First-principles data

When FrAuNpTe3 (Cmcm) is calculated with r²SCAN+rVV10, the electron band mass is 4.70 m_0.
We ran r²SCAN+U on BaNiNpO6 (C2) and found that its electron band mass is 37.00 m_0.
We ran DFT (r2SCAN) on ordered K0.25Li0.75BO2 (R-3, No. 148) and found that its electron band mass is 0.77 m_0.
When CsRbAsP2 (Fmmm) is calculated with r²SCAN+rVV10, the electron band mass is 0.56 m_0.
We ran DFT (r2SCAN) on Ca2CeThN4 (P2/m, No. 10) and found that its electron band mass is 9.00 m_0.
When BaLaAuTe2Se (Cmcm) is calculated with r²SCAN+rVV10, the electron band mass is 0.63 m_0.
When Zr2Ni2InSb (Pm, No. 6) is calculated with DFT (r2SCAN), the electron band mass is 0.68 m_0.
When UH12C8O6 (P-1) is calculated with r²SCAN+rVV10, the electron band mass is 46.00 m_0.
We ran r²SCAN+rVV10 on Rb2LiCuCl4 (Fddd) and found that its electron band mass is 0.42 m_0.
When InSb3S6 (Cmc2_1, No. 36) is calculated with r²SCAN+rVV10, the electron band mass is 0.70 m_0.
When LiMnNp2O8 (Cmmm, No. 65) is calculated with DFT (r2SCAN), the electron band mass is 4.10 m_0.
We ran DFT (r2SCAN) on AuInGeS3 (Cmcm, No. 63) and found that its electron band mass is 0.31 m_0.
We ran r²SCAN+U on Fe4O(PO4)2 (P2_1/c, No. 14) and found that its electron band mass is 0.84 m_0.
We ran r²SCAN+rVV10 on K6HBr3Cl2 (C2/m, No. 12) and found that its electron band mass is 1.30 m_0.
We ran DFT (r2SCAN) on lithium nitridotungstate (P4_2/nmc, No. 137) and found that its electron band mass is 1.80 m_0.
When C18H24CuN2O12 (P-1, No. 2) is calculated with r²SCAN+rVV10, the electron band mass is 5.30 m_0.
We ran r²SCAN+rVV10 on Tl2CdBr2F2 (I4/mmm) and found that its electron band mass is 0.40 m_0.
We ran DFT (r2SCAN) on AgCuF3 (P21/c) and found that its electron band mass is 11.00 m_0.
When La3GaOS5 (Pnma, No. 62) is calculated with DFT (r2SCAN), the electron band mass is 0.55 m_0.
We ran DFT (r2SCAN) on Y2CdF8 (C2/m, No. 12) and found that its electron band mass is 0.82 m_0.
When Cs2Mo3O9(SeO3) (P6_3, No. 173) is calculated with DFT (r2SCAN), the electron band mass is 8.70 m_0.
We ran r²SCAN+rVV10 on KLiCuBr4 (P-1, No. 2) and found that its electron band mass is 12.00 m_0.
We ran DFT (r2SCAN) on Y3AgSnS7 (P6_3, No. 173) and found that its electron band mass is 0.77 m_0.
We ran r²SCAN+rVV10 on Cs3Pd2Cl7 (I4/mmm, No. 139) and found that its electron band mass is 1.50 m_0.
We ran r²SCAN+U+rVV10 on PbMgMnBr6 (P-31c, No. 163) and found that its electron band mass is 0.87 m_0.
When potassium lutetium tungstate (C2/c, No. 15) is calculated with DFT (r2SCAN), the electron band mass is 3.60 m_0.
When La3MnGaS7 (P6_3, No. 173) is calculated with DFT (r2SCAN), the electron band mass is 4.90 m_0.
When In2UBr4F2 (C2/m) is calculated with r²SCAN+rVV10, the electron band mass is 30.00 m_0.
When FrPd2F5 (Imma, No. 74) is calculated with DFT (r2SCAN), the electron band mass is 4.60 m_0.
When CoSn(PO4)2 (P21/m) is calculated with r²SCAN+U, the electron band mass is 0.63 m_0.
When CdCl2·2H2O (C2/m, No. 12) is calculated with r²SCAN+rVV10, the electron band mass is 0.40 m_0.
We ran DFT (r2SCAN) on KNa4BiO5 (C2/m) and found that its electron band mass is 0.45 m_0.